Simulation summary

compound	symmetry	method	normalized volume derivative of the magnetic moment, (V/M)(dM/dV)	inverse volume compressibility [GPa]
MoMnNi₆	P4/mmm	DFT-r2SCAN	0.59	214
Fe5Co	P4/mmm	DFT-r2SCAN	0.46	191